With DFT (r2SCAN), we obtain for the (111) surface of NaCuF3 in P21/c (ending in 2 F over F) a moment within spheres of topmost atoms (Cu) of 0.71 μB.
Calculations on the (0001) surface of hcp Tl (Tl-terminated, with Tl beneath) with DFT (r2SCAN) yield a tensile surface stress averaged over directions of 0.7 N/m.